Calculated properties

## SrGdO₄ (strontium gadolinium oxide) in Cm, no. 8
PBEsol+SOC results
remark: doubtful: the cells may be in different spin or electronic states, so their differences needn't come from the stated change
total magnetic moment per atom: 0.99 Bohr magnetons per atom

## Ti-Co-Cu compound Ti₃Co₂Cu in P4/mmm, no. 123, (001) in-plane biaxial strain of +1.5%
DFT-PBEsol results
total magnetic moment per atom: 0.06 Bohr magnetons per atom

## Fe-Co-Pb compound Fe₂CoPb in F4̄3m, no. 216
revTPSS results
total magnetic moment per atom: 1.45 Bohr magnetons per atom

## Cs2KMoBr6 in Fm-3m
DFT (LDA) results
total magnetic moment per atom: 0.30 Bohr magnetons per atom

## Zr-Fe-Rh compound Zr₂FeRh in P4/mmm, no. 123
DFT-HSE06 results
total magnetic moment per atom: 0.40 Bohr magnetons per atom

## CaVO₂ (calcium vanadium oxide) in R3̄m, no. 166
HSEsol results
remark: not the ground state
total magnetic moment per atom: 0.75 Bohr magnetons per atom

## Sr₆AlFeO₂ (strontium aluminum iron oxide) in Fm3̄m, no. 225, -1.5% axial strain in the [111] direction
DFT-r2SCAN results
total magnetic moment per atom: 0.12 Bohr magnetons per atom

## Fe₃Co₄Ge (iron cobalt germanide) in P4/mmm, no. 123, pressure: 2 GPa
LDA (VWN) results
total magnetic moment per atom: 1.77 Bohr magnetons per atom

## NiO (nickel oxide) in R3̄m, no. 166, -0.75% axial strain in the [112̄0] direction
DD-PBE0 results
total magnetic moment per atom: 0.00 Bohr magnetons per atom

## Heusler MnPd₂Ge in Fm3̄m, no. 225
optB86b-vdW results
total magnetic moment per atom: 1.02 Bohr magnetons per atom
experiment: saturation moment per atom 0.8 μB

## VCrO₂ (vanadium chromium oxide) in R3̄m, no. 166
PBEsol+SOC results
remark: not the ground state
total magnetic moment per atom: 0.78 Bohr magnetons per atom

## Sr₂Fe₂OS₂Cl₂ in I4/mmm, no. 139, -1% axial strain in the [001] direction
DFT-PBEsol results
total magnetic moment per atom: 0.88 Bohr magnetons per atom

## K2NiF4-type Sr₂VO₄
DFT-PBEsol results
total magnetic moment per atom: 0.11 Bohr magnetons per atom

## Sc₂TiGeN in P4/mmm, no. 123, at the lattice parameters of Sc₂TiSnN
DFT-HSE06 results
total magnetic moment per atom: 0.40 Bohr magnetons per atom

## CrSbF₆ in R3̄, no. 148, at the lattice parameters of MoSbF₆
PBEsol+SOC results
total magnetic moment per atom: 0.37 Bohr magnetons per atom

## Al-Co-Mo-Ni compound AlCoMoNi in Pmmm, no. 47
DFT (LDA) results
total magnetic moment per atom: 0.18 Bohr magnetons per atom

## Ta-Ni compound TaNi in P4/mmm, no. 123, at the lattice parameters of TaPd
AM05 results
total magnetic moment per atom: 0.00 Bohr magnetons per atom

## orthorhombic CuGeO₃, (001) in-plane biaxial strain of +1%
MGGAC results
remark: not the ground state
total magnetic moment per atom: 0.20 Bohr magnetons per atom

## MgMnC2O6 in R-3, -1.5% biaxial strain in the (10-10) plane
DFT (LDA) results
total magnetic moment per atom: 0.50 Bohr magnetons per atom

## FePtO₃ (iron platinum oxide) in R3̄, no. 148
DFT-PBEsol results
remark: not the ground state
total magnetic moment per atom: 0.00 Bohr magnetons per atom

## Ca-Zn-Ni-Ru compound Ca₂ZnNiRu in Cm, no. 8
DFT (LDA) results
total magnetic moment per atom: 0.08 Bohr magnetons per atom

## LiFeF₄ (lithium iron fluoride) in Cmmm, no. 65
rSCAN results
total magnetic moment per atom: 0.00 Bohr magnetons per atom

## In₂MnCdF₆ (indium manganese cadmium fluoride) in Fm3̄m, no. 225, at the lattice parameters of In₂MnZnF₆
DFT-HSE06 results
total magnetic moment per atom: 0.50 Bohr magnetons per atom

## Mn2FeZn in P4/mmm
WC results
total magnetic moment per atom: 1.55 Bohr magnetons per atom

## tau-MnAl in P4/mmm
HSE03 results
total magnetic moment per atom: 1.84 Bohr magnetons per atom

## Na₂MoF₅ (sodium molybdenum fluoride) in P4/mmm, no. 123
TPSS results
remark: not the ground state
total magnetic moment per atom: 0.38 Bohr magnetons per atom

## Sr-Ru-Ga compound SrRu₃Ga₂ in P6/mmm, no. 191
AM05 results
total magnetic moment per atom: 0.35 Bohr magnetons per atom

## Mn-Ga-Al compound Mn₃Ga₂Al in Cmmm, no. 65, applied [010]–[001] shear of +3%
DFT (LDA) results
total magnetic moment per atom: 1.20 Bohr magnetons per atom

## PbFe₂S₄ (lead iron sulfide) in I4/m, no. 87
MS-PBEl results
total magnetic moment per atom: 0.00 Bohr magnetons per atom

## VZrTaO₆ (vanadium zirconium tantalum oxide) in P4₂nm, no. 102, at the lattice parameters of VRuTaO₆
DFT-r2SCAN results
total magnetic moment per atom: 0.22 Bohr magnetons per atom

## Ni-Ru compound NiRu in P4/mmm, no. 123, at the lattice parameters of NiPt
TPSS results
total magnetic moment per atom: 0.00 Bohr magnetons per atom

## Co-Mo compound CoMo₃ in Immm, no. 71, uniaxial ε_[001] = +1%, ε_⊥ = 0
DFT-PBEsol results
total magnetic moment per atom: 0.33 Bohr magnetons per atom